DFT results

## InAlO3 [R3m], [11-20] axis strained uniaxially by +0.5%
DFT-r2SCAN results
strain energy per atom: 0.161 meV atom⁻¹
applied uniaxial stress (σ > 0 for tension): 1.097 GPa

## 2H-YCuO2 [P63/mmc], +1.2% shear strain between [11-20] and [1-100]
PET-OMat-S (machine-learned potential) results
strain energy per atom: 0.523 meV atom⁻¹
shear stress σs: 0.866 GPa

## zinc selenide, [001] axis strained uniaxially by -3%
Stillinger-Weber (force field) results
strain energy per atom: 3.906 meV atom⁻¹
applied uniaxial stress (σ > 0 for tension): -1.811 GPa

## CaZnGa2Al [I-4m2], +3% (001) biaxial strain, out-of-plane dimension fixed
PET-OMAD-S (machine-learned potential) results
strain energy per atom: 13.39 meV atom⁻¹
mean in-plane stress σ∥ (positive = tensile): 3.517 GPa

## BaMn2Sb2 [I4/mmm], +3% uniaxial strain along [100]
HSE12s results
remark: not the ground state; doubtful
strain energy per atom: 6.260 meV atom⁻¹
applied uniaxial stress (σ > 0 for tension): 2.188 GPa

## alpha-silver gallium oxide, +2.25% shear deformation between [1-100] and [11-20]
PET-OMat-S (machine-learned potential) results
strain energy per atom: 1.359 meV atom⁻¹
shear stress σs: 1.551 GPa

## Ge2As2Te5 [P-3m1], -2.4% biaxial strain parallel to (10-10)
DFT (LDA) results
strain energy per atom: 9.321 meV atom⁻¹
mean in-plane stress σ∥ (positive = tensile): -2.415 GPa

## 2H-tungsten diselenide, +4.5% shear deformation between [11-20] and [0001]
rVV10 results
strain energy per atom: 1.859 meV atom⁻¹
shear stress σs: 0.583 GPa

## In2Sb2S3Se3 [R3m], +2% biaxial strain parallel to (0001)
PET-OMat-S+D3(BJ) (machine-learned potential) results
strain energy per atom: 6.008 meV atom⁻¹
mean in-plane stress σ∥ (positive = tensile): 1.963 GPa

## Sc6CuAuIn4 [I4/mmm], -3% biaxial strain parallel to (001)
DFT-PBEsol results
remark: doubtful
strain energy per atom: 9.291 meV atom⁻¹

## scandium dioxide [C2/m], [100] axis strained uniaxially by -1.5%
PET-OMat-S+D3(BJ) (machine-learned potential) results
strain energy per atom: 1.714 meV atom⁻¹
applied uniaxial stress (σ > 0 for tension): -3.297 GPa

## LaSc5O9 [Cm], -2.4% uniaxial deformation along [010], cell otherwise fixed
DFT-r2SCAN results
strain energy per atom: 6.631 meV atom⁻¹
applied uniaxial stress (σ > 0 for tension): -7.553 GPa